When Si8C3Ge5 (Cm, no. 8) ((001)-plane biaxial strain: -1.2%) is calculated with GGA-PBEsol, the longest distance from C to its first shell of neighbours is 2.032 Å and the strain normal to the (001) plane is 1.660 %.
When Si2CGe (Pmn21, no. 31) ((001)-plane biaxial strain: -2.25%) is calculated with GGA-PBE, the longest distance from C to its first shell of neighbours is 1.983 Å and the strain normal to the (001) plane is 1.845 %.
We ran r²SCAN on ordered YRe2Si0.5Ge0.5C (Amm2, no. 38) and found that its longest distance from C to its first shell of neighbours is 1.943 Å.
When Na2CO3 (C2/m, no. 12) ((010)-plane biaxial strain: +2%) is calculated with GGA-PBE, the longest distance from C to its first shell of neighbours is 1.305 Å and the strain normal to the (010) plane is -1.034 %.
We ran GGA-PBEsol on Nb3CN2 (C2/m, no. 12) ((001)-plane biaxial strain: -0.75%) and found that its longest distance from C to its first shell of neighbours is 2.192 Å and its strain normal to the (001) plane is 0.573 %.
When SrYCo4C4 (strontium yttrium cobalt carbide) (F222, no. 22) ((001)-plane biaxial strain: -1%) is calculated with GGA-PBEsol, the longest distance from C to its first shell of neighbours is 1.967 Å and the strain normal to the (001) plane is 1.043 %.
We ran GGA-PBEsol on Ta3CN2 (Amm2, no. 38) ((001)-plane biaxial strain: -3.6%) and found that its longest distance from C to its first shell of neighbours is 2.123 Å and its strain normal to the (001) plane is 2.893 %.
When GeSi8C3 (Cm, no. 8) (uniaxial strain ε = +1% along [001]) is calculated with GGA-PBE, the longest distance from C to its first shell of neighbours is 2.008 Å.